Computed values

TiN(001)/amorphous HfO2/TiN(001) with an excess of 5.2 O atoms nm⁻², Al on N's site (0.7 Å outside the electrode's outer plane; nearest its centre are Al at 0.0 Å, O at 1.7 Å and O at 1.8 Å) in a stack
functional: PBEsol on r2SCAN geometries
remark: atoms' shifts narrowly missed their lab check; one small model of the interface; the stack has a lower, rebuilt form; includes a wider rearrangement of the stack; atoms move off their sites
defect-induced initial-state O 1s CLS of a single atom at 1.7 Å from the centre of the defect: -0.19 eV
defect-induced initial-state O 1s CLS of a single atom at 1.8 Å from the centre of the defect: 0.49 eV
defect-induced initial-state O 1s CLS of a single atom at 1.9 Å from the centre of the defect: 0.24 eV
defect-induced initial-state N 1s CLS of a single atom at 2.2 Å from the centre of the defect: -0.05 eV
defect-induced initial-state Ti 2p CLS of a single atom at 2.6 Å from the centre of the defect: -0.39 eV
defect-induced initial-state N 1s CLS of a single atom at 2.7 Å from the centre of the defect: -0.20 eV

all-amorphous Al2O3-on-InGa3Zn2O8 stack, O vacancy (charge +2; 5.2 Å into the amorphous Al2O3 from the interface; nearest its centre are Al at 2.2 Å, Al at 2.2 Å and O at 2.3 Å) in a stack
functional: PBEsol on HSE06 geometries
remark: atoms' shifts narrowly missed their lab check; one small model of the interface
defect-induced initial-state O 1s CLS of a single atom at 3.2 Å from the centre of the defect: 0.51 eV
defect-induced initial-state O 1s CLS of a single atom at 3.3 Å from the centre of the defect: 0.15 eV
defect-induced initial-state Al 2p CLS of a single atom at 3.4 Å from the centre of the defect: 0.55 eV
initial-state Al 2p core-electron binding energy shift (ΔCEBE) induced by the defect on one atom lying 3.8 Å from its centre, the lower in value of 2 classes at that radius: 0.49 eV
initial-state Al 2p BE shift due to the defect for the atom with the higher of 2 distinct values 3.8 Å from its center: 0.58 eV

all-amorphous Al2O3-on-SiO2 stack, O vacancy (charge 0; 0.6 Å into the amorphous Al2O3 from the interface; nearest its centre are Si at 1.5 Å, Al at 1.6 Å and O at 2.5 Å) in a stack
functional: PBEsol on HSE06 geometries
remark: atoms' shifts narrowly missed their lab check; one small model of the interface
initial-state ΔBE(O 1s) due to the defect (single atom, highest ΔBE of 3 site types 2.7 Å from defect center): 0.29 eV
initial-state contribution to the defect-induced O 1s binding-energy shift ΔE_B, averaged over 2 atoms at a distance of 2.8 Å from the defect center: -0.09 eV
defect-induced initial-state O 1s CLS of a single atom at 3.0 Å from the centre of the defect: 0.18 eV
defect-induced initial-state Si 2p CLS of a single atom at 3.1 Å from the centre of the defect: 0.12 eV
defect-induced initial-state Al 2p CLS of a single atom at 3.4 Å from the centre of the defect: -0.08 eV
defect-induced initial-state O 1s CLS of a single atom at 3.6 Å from the centre of the defect: 0.05 eV

amorphous Al2O3 on monolayer MoS2, O dangling bond (backed by two Al) with added H (charge 0; 1.7 Å into the amorphous Al2O3 from the interface; nearest its centre are H at 0.5 Å, O at 0.5 Å and Al at 2.2 Å) in a stack
functional: PBEsol on HSE06+D3(BJ) geometries
remark: atoms' shifts narrowly missed their lab check; one small model of the interface; includes a wider rearrangement of the stack
defect-induced initial-state O 1s CLS of a single atom at 3.5 Å from the centre of the defect: 0.34 eV
defect-induced initial-state O 1s CLS of a single atom at 3.6 Å from the centre of the defect: 0.05 eV
defect-induced initial-state O 1s CLS of a single atom at 3.7 Å from the centre of the defect: 0.13 eV
initial-state Al 2p core-electron binding energy shift (ΔCEBE) induced by the defect on one atom lying 4.0 Å from its centre, the lower in value of 2 classes at that radius: -0.25 eV
initial-state Al 2p BE shift due to the defect for the atom with the higher of 2 distinct values 4.0 Å from its center: 0.37 eV
defect-induced initial-state S 2p CLS of a single atom at 4.2 Å from the centre of the defect: -0.04 eV

SiO2 film on the Si(001) substrate, Si dangling bond (backed by three O) with B in place of the Si (charge 0; 3.3 Å into the amorphous SiO2 from the interface; nearest its centre are B at 0.0 Å, O at 1.4 Å and O at 1.4 Å) in a stack
functional: PBEsol on HSE06 geometries
remark: atoms' shifts narrowly missed their lab check; one small model of the interface
defect-induced initial-state O 1s CLS of a single atom at 3.4 Å from the centre of the defect: 0.03 eV
defect-induced initial-state O 1s CLS of a single atom at 3.6 Å from the centre of the defect: 0.05 eV
defect-induced initial-state Si 2p CLS of a single atom at 3.7 Å from the centre of the defect: 0.02 eV
defect-induced initial-state O 1s CLS of a single atom at 3.7 Å from the centre of the defect: 0.03 eV
defect-induced initial-state O 1s CLS of a single atom at 3.8 Å from the centre of the defect: 0.10 eV
defect-induced initial-state O 1s CLS of a single atom at 4.0 Å from the centre of the defect: 0.04 eV

orthorhombic Hf0.5Zr0.5O2 sandwiched between two TiN(111) electrodes with 5.6 extra O/nm², La on Hf's site (2.8 Å into the orthorhombic Hf0.5Zr0.5O2 from the electrode's outer plane that the polarization points towards; nearest its centre are La at 0.0 Å, O at 2.2 Å and O at 2.3 Å) in a stack
functional: PBEsol on r2SCAN geometries
remark: atoms' shifts narrowly missed their lab check; one small model of the interface; the oxide has a head-to-head domain wall
defect-induced initial-state O 1s CLS of a single atom at 2.7 Å from the centre of the defect: -0.01 eV
defect-induced initial-state Ti 2p CLS of a single atom at 3.0 Å from the centre of the defect: -0.19 eV
defect-induced Zr 3d core-level binding energy shift (initial-state approximation, single atom at 3.4 Å from the defect centre, 3rd highest in value of 3 groups there): -0.29 eV
defect-induced chemical shift of the zirconium 3d binding energy (initial state, one atom, 2nd highest value among 3 environments at 3.4 Å from the defect centre): -0.15 eV
initial-state ΔBE(Zr 3d) due to the defect (single atom, highest ΔBE of 3 site types 3.4 Å from defect center): -0.07 eV
defect-induced initial-state Hf 4f CLS of a single atom at 3.4 Å from the centre of the defect: -0.08 eV

HfO2 on Si(001), O vacancy (charge 0; 0.9 Å into the amorphous HfO2 from the interface; nearest its centre are Si at 1.4 Å, Hf at 1.9 Å and O at 2.5 Å) in a stack
functional: PBEsol on HSE06 geometries
remark: atoms' shifts narrowly missed their lab check; one small model of the interface
defect-induced initial-state O 1s CLS of a single atom at 3.0 Å from the centre of the defect: 0.16 eV
initial-state contribution to the defect-induced O 1s binding-energy shift ΔE_B, averaged over 2 atoms at a distance of 3.4 Å from the defect center: 0.09 eV
defect-induced initial-state Hf 4f CLS of a single atom at 3.5 Å from the centre of the defect: -0.10 eV
defect-induced initial-state Si 2p CLS of a single atom at 3.5 Å from the centre of the defect: -0.05 eV
initial-state contribution to the defect-induced O 1s binding-energy shift ΔE_B, averaged over 2 atoms at a distance of 3.6 Å from the defect center: 0.11 eV
defect-induced initial-state O 1s CLS of a single atom at 3.7 Å from the centre of the defect: -0.08 eV

all-amorphous HfO2-on-InGaZn4O7 stack, O vacancy with 2 N in place of 2 O beside it (charge +2; 0.8 Å into the amorphous InGaZn4O7 from the interface; nearest its centre are N at 0.4 Å, N at 1.1 Å and Hf at 2.0 Å) in a stack
functional: PBEsol on HSE06 geometries
remark: atoms' shifts narrowly missed their lab check; one small model of the interface; includes a wider rearrangement of the stack; atoms move off their sites
defect-induced chemical shift of the oxygen 1s binding energy (initial state, one atom, 2nd highest value among 5 environments at 3.4 Å from the defect centre): 0.57 eV
initial-state ΔBE(O 1s) due to the defect (single atom, highest ΔBE of 5 site types 3.4 Å from defect center): 0.78 eV
initial-state O 1s core-electron binding energy shift (ΔCEBE) induced by the defect on one atom lying 3.5 Å from its centre, the lower in value of 2 classes at that radius: 0.49 eV
initial-state O 1s BE shift due to the defect for the atom with the higher of 2 distinct values 3.5 Å from its center: 0.82 eV
defect-induced initial-state O 1s CLS of a single atom at 3.7 Å from the centre of the defect: 0.29 eV
defect-induced initial-state O 1s CLS of a single atom at 4.1 Å from the centre of the defect: -0.28 eV

SiO2 on Si3N4, O vacancy (charge -1; spin moment 1 μB; 2.7 Å into the amorphous SiO2 from the interface; nearest its centre are Si at 1.7 Å, Si at 1.7 Å and O at 2.6 Å) in a stack
functional: PBEsol on HSE06 geometries
remark: atoms' shifts narrowly missed their lab check; one small model of the interface
defect-induced initial-state O 1s CLS of a single atom at 3.3 Å from the centre of the defect: -0.50 eV
defect-induced initial-state Si 2p CLS of a single atom at 3.5 Å from the centre of the defect: -0.92 eV
defect-induced initial-state O 1s CLS of a single atom at 3.5 Å from the centre of the defect: -0.80 eV
initial-state Si 2p core-electron binding energy shift (ΔCEBE) induced by the defect on one atom lying 3.6 Å from its centre, the lower in value of 2 classes at that radius: -1.05 eV
initial-state Si 2p BE shift due to the defect for the atom with the higher of 2 distinct values 3.6 Å from its center: -0.74 eV
initial-state O 1s core-electron binding energy shift (ΔCEBE) induced by the defect on one atom lying 3.7 Å from its centre, the lower in value of 2 classes at that radius: -0.82 eV

SiO2/4H-SiC stack with (0001) and (000-1) interfaces (model 2), Si dangling bond (backed by three C) with added F (charge 0; 0.1 Å into the 4H-SiC from the interface at the Si face (0001) of 4H-SiC; nearest its centre are Si at 0.8 Å, F at 0.8 Å and C at 2.2 Å) in a stack
functional: PBEsol on HSE06 geometries
remark: atoms' shifts narrowly missed their lab check; one small model of the interface
change in O 1s binding energy on introducing the defect (initial-state model, 2-atom average for the higher-valued of 2 kinds of site 3.1 Å from the defect centre): -0.06 eV
initial-state contribution to the defect-induced Si 2p binding-energy shift ΔE_B, averaged over 2 atoms at a distance of 3.1 Å from the defect center: 0.04 eV
defect-induced initial-state Si 2p CLS of a single atom at 3.2 Å from the centre of the defect: -0.05 eV
defect-induced initial-state O 1s CLS of a single atom at 3.3 Å from the centre of the defect: -0.13 eV
defect-induced initial-state Si 2p CLS of a single atom at 3.4 Å from the centre of the defect: -0.03 eV
defect-induced initial-state Si 2p CLS of a single atom at 3.5 Å from the centre of the defect: -0.07 eV

all-amorphous ZrO2-on-Al2O3 stack, O vacancy (charge 0; 3.1 Å into the amorphous ZrO2 from the interface; nearest its centre are Zr at 2.4 Å, O at 2.5 Å and Zr at 2.5 Å) in a stack
functional: PBEsol on HSE06 geometries
remark: atoms' shifts narrowly missed their lab check; one small model of the interface; includes a wider rearrangement of the stack
initial-state O 1s BE shift due to the defect for the atom with the higher of 2 distinct values 3.0 Å from its center: -0.05 eV
initial-state O 1s core-electron binding energy shift (ΔCEBE) induced by the defect on one atom lying 3.2 Å from its centre, the lower in value of 2 classes at that radius: -0.33 eV
initial-state O 1s BE shift due to the defect for the atom with the higher of 2 distinct values 3.2 Å from its center: -0.19 eV
initial-state O 1s core-electron binding energy shift (ΔCEBE) induced by the defect on one atom lying 3.3 Å from its centre, the lower in value of 2 classes at that radius: -0.04 eV
initial-state O 1s BE shift due to the defect for the atom with the higher of 2 distinct values 3.3 Å from its center: 0.07 eV
defect-induced initial-state O 1s CLS of a single atom at 3.5 Å from the centre of the defect: -0.07 eV

m-HfO2(001) on a-SiO2, interstitial H (charge -1; 1.2 Å into the monoclinic HfO2 from the interface; nearest its centre are H at 0.0 Å, Hf at 2.0 Å and Hf at 2.0 Å) in a stack
functional: PBEsol on HSE06 geometries
remark: atoms' shifts narrowly missed their lab check; one small model of the interface
defect-induced initial-state O 1s CLS of a single atom at 2.6 Å from the centre of the defect: -0.19 eV
defect-induced initial-state O 1s CLS of a single atom at 2.7 Å from the centre of the defect: -0.24 eV
defect-induced initial-state Hf 4f CLS of a single atom at 2.9 Å from the centre of the defect: -0.20 eV
defect-induced initial-state Hf 4f CLS of a single atom at 3.0 Å from the centre of the defect: -0.25 eV
defect-induced initial-state Hf 4f CLS of a single atom at 3.2 Å from the centre of the defect: -0.30 eV
initial-state O 1s core-electron binding energy shift (ΔCEBE) induced by the defect on one atom lying 3.7 Å from its centre, the lower in value of 2 classes at that radius: -0.46 eV